Task: estimate the RPBE result for Ge segregant at the O-terminated Ir(111)/SiO$_2$(0001) coincidence interface (SiO$_2$ as α-quartz) (0.83 nm² of interface per solute atom, surface cell ratio 13:4, relative rotation 13.9°, residual SiO$_2$ strain -0.4% / -0.4%) (remark: not checked against measurements; an idealized interface, with no sites tried inside the SiO2; the partner has distorted; may depend strongly on the coverage).
Answer: segregation energy from a substitutional site in bulk Ir (negative if bound) (most stable site) -1.62 eV

Task: estimate the RPBE+D4 result for manganese at the coincidence interface joining Ir(111) to a graphene bilayer (solute coverage of one atom per 0.83 nm², surface unit cells matched 13:16, relative rotation 13.9°, -0.5% and -0.5% strain on graphene) (remark: not checked against measurements; an idealized interface, with no sites tried inside the graphene).
Answer: segregation energy from a substitutional site in bulk Ir (negative if bound) (most stable site) -0.29 eV